RPBE gives a regular near-interfacial C-C bond in SiO<sub>2</sub>-on-4H-SiC model 4 (polar basal planes) (1.1 Å into the 4H-SiC from interface 1, the Si face, (0001), of 4H-SiC against SiO2, total charge 0, reaction: C-C + H2S → C-SH + H-C) (remark: one path at one site in one model; an end point may not be fully relaxed; more than one step, with one saddle converged; not checked against measurements) an energy of the transition state relative to the neutral site alone and H2S in the gas of 5.42 eV.